DFT results

compound & symmetry & case & expt. & method & remark & result \\
\hline
Ni2Co3Fe3 & Pmmm & - & - & PBEsol & - & density of states N(E) averaged over approximately EF ± 0.2 eV 0.967 states/eV per atom; near-EF spin polarization -47.16 %; largest single-site spin moment (m_max) 2.543 μ_B \\
CaSi2 & I41/amd & - & - & LDA & - & density of states N(E) averaged over approximately EF ± 0.2 eV 0.253 states/eV per atom; energy relative to the R-3m (form 1) phase -12.14 meV atom⁻¹ \\
CoMnTe2S2 & Pm & - & - & AM05 & - & density of states N(E) averaged over approximately EF ± 0.2 eV 0.712 states/eV per atom; near-EF spin polarization 19.57 %; largest single-site spin moment (m_max) 2.173 μ_B \\
CaF2-type NiSi2 & - & at 6 GPa & - & PBEsol & - & density of states N(E) averaged over approximately EF ± 0.2 eV 0.293 states/eV per atom; average Fermi velocity 6.419 10⁵ m/s \\
BaZrAl6 & P4/mmm & - & - & PBEsol & - & density of states N(E) averaged over approximately EF ± 0.2 eV 0.394 states/eV per atom \\
Cr3Ge & Pm-3n & - & - & LDA & - & density of states N(E) averaged over approximately EF ± 0.2 eV 0.740 states/eV per atom \\
Ag4NbTaSc2 & Pmm2 & - & - & PBE & - & density of states N(E) averaged over approximately EF ± 0.2 eV 1.142 states/eV per atom \\
NiHfSi2 & P4/mmm & - & - & PBE & - & density of states N(E) averaged over approximately EF ± 0.2 eV 0.464 states/eV per atom \\
CuLi2O2 & C2/c & - & - & PW91 & - & density of states N(E) averaged over approximately EF ± 0.2 eV 0.583 states/eV per atom \\
Ge2C3 & R-3m & at 4.5 GPa & - & r²SCAN & - & density of states N(E) averaged over approximately EF ± 0.2 eV 0.158 states/eV per atom \\
Si5Ge3Sn2 & R3m & +1.5% biaxial strain in the (0001) plane, other dimensions held & - & PBE & - & density of states N(E) averaged over approximately EF ± 0.2 eV 0.055 states/eV per atom; E_strain 4.813 meV atom⁻¹; mean in-plane normal stress in the tension-positive convention 2.182 GPa \\
HfZrN2 & R-3m & -2.25% biaxial strain in the (0001) plane & - & PBE & - & density of states N(E) averaged over approximately EF ± 0.2 eV 0.292 states/eV per atom; average Fermi velocity 8.327 10⁵ m/s \\
SnInAu2Sb2 & R3m & +1.5% uniaxial strain along [0001] & - & PBE+D3(BJ) & - & density of states N(E) averaged over approximately EF ± 0.2 eV 0.454 states/eV per atom \\
Cd2SSe & P4/mmm & - & - & PW91 & doubtful & density of states N(E) averaged over approximately EF ± 0.2 eV 0.095 states/eV per atom \\
Ni4N & P-43m & +2% biaxial strain in the (001) plane, other dimensions held & - & PBEsol & - & density of states N(E) averaged over approximately EF ± 0.2 eV 0.921 states/eV per atom; E_strain 8.637 meV atom⁻¹; mean in-plane normal stress in the tension-positive convention 7.530 GPa \\
Cd3Ni3Te4 & Pm & -2.4% biaxial strain in the (010) plane & - & r2SCAN+rVV10 & - & density of states N(E) averaged over approximately EF ± 0.2 eV 0.464 states/eV per atom \\
Cd2Sn2SeTe3 & Pmm2 & +2.4% uniaxial strain along [001] & - & LDA & - & density of states N(E) averaged over approximately EF ± 0.2 eV 0.229 states/eV per atom \\
SnGeN2 & P-6m2 & on the lattice of ZnGeN2 & - & LDA & - & density of states N(E) averaged over approximately EF ± 0.2 eV 0.432 states/eV per atom \\
hexagonal VBaSe3 & P63/mmc & +3% biaxial strain in the (0001) plane & - & PBE & - & density of states N(E) averaged over approximately EF ± 0.2 eV 0.843 states/eV per atom; near-EF spin polarization 77.78 %; largest single-site spin moment (m_max) 1.046 μ_B; E_strain 10.54 meV atom⁻¹; mean in-plane normal stress in the tension-positive convention 2.141 GPa \\
SnCuNa & P63/mmc & - & - & LDA & - & density of states N(E) averaged over approximately EF ± 0.2 eV 0.375 states/eV per atom \\
bcc Fe & - & -2.4% uniaxial strain along [001] & unstrained Fe (Im-3m): ordered moment = 2.2 μB (for Fe, polarized neutron diffraction) & PBEsol & - & density of states N(E) averaged over approximately EF ± 0.2 eV 0.956 states/eV per atom; average Fermi velocity 4.174 10⁵ m/s; near-EF spin polarization 43.44 %; largest single-site spin moment (m_max) 2.074 μ_B; E_strain 5.069 meV atom⁻¹; uniaxial normal stress (compression negative) -5.869 GPa \\
TaBiS4 & P-6m2 & - & - & r²SCAN & - & density of states N(E) averaged over approximately EF ± 0.2 eV 0.699 states/eV per atom \\
Mg2Pt & Fm-3m & on the lattice of PtIn2 & - & LDA & - & density of states N(E) averaged over approximately EF ± 0.2 eV 0.313 states/eV per atom; average Fermi velocity 9.346 10⁵ m/s \\
1T''-NbTe2 & - & - & - & r2SCAN+D3(BJ) & - & density of states N(E) averaged over approximately EF ± 0.2 eV 0.386 states/eV per atom \\
WTiO4 & Cmmm & +2.4% biaxial strain in the (001) plane & - & PBE & - & density of states N(E) averaged over approximately EF ± 0.2 eV 0.635 states/eV per atom; mean in-plane normal stress in the tension-positive convention 9.214 GPa \\
Li2AuAsTe4 & P-42m & -0.8% biaxial strain in the (110) plane & - & revPBE & - & density of states N(E) averaged over approximately EF ± 0.2 eV 0.348 states/eV per atom \\
PbSi4C3Ge2 & R3m & - & - & optB88-vdW & - & density of states N(E) averaged over approximately EF ± 0.2 eV 0.135 states/eV per atom \\
CuGaSe2 & P4/mmm & -3% uniaxial strain along [001] & - & PBEsol & - & density of states N(E) averaged over approximately EF ± 0.2 eV 0.390 states/eV per atom; average Fermi velocity 7.556 10⁵ m/s; E_strain 11.09 meV atom⁻¹ \\
WN & P63/mmc & - & - & PBE & - & density of states N(E) averaged over approximately EF ± 0.2 eV 0.304 states/eV per atom \\
CuCo & P-6m2 & - & - & WC & - & density of states N(E) averaged over approximately EF ± 0.2 eV 1.023 states/eV per atom; average Fermi velocity 3.178 10⁵ m/s; near-EF spin polarization -65.84 %; largest single-site spin moment (m_max) 1.633 μ_B \\
AuIrTi6 & Pm-3 & +1.5% uniaxial strain along [001] & - & PBEsol & - & density of states N(E) averaged over approximately EF ± 0.2 eV 1.230 states/eV per atom; E_strain 1.611 meV atom⁻¹; uniaxial normal stress (compression negative) 2.684 GPa \\
Fe2AlSi & Fm-3m & - & - & SCAN & - & density of states N(E) averaged over approximately EF ± 0.2 eV 0.659 states/eV per atom; average Fermi velocity 3.491 10⁵ m/s \\